Computed values

We ran HSE06 (partly with r2SCAN force constants) + T-matrix and Boltzmann transport on a Ta_Si center in 4H-SiC (4H structure, k site of the Si sublattice, defect charge +1, phonon-carrier scattering excluded, isotropic average) (remark: the same calculation in r2SCAN missed its lab check on dopants that give free carriers; the defect's scattering is probably a little low; from a small supercell, whose images affect the defect strongly) and found that its threshold defect concentration (lowering the lattice thermal conductivity at 300 K by 10%) is 7.7e+17 cm⁻³ and its threshold defect concentration (lowering the lattice thermal conductivity at 300 K by 50%) is 2.6e+19 cm⁻³.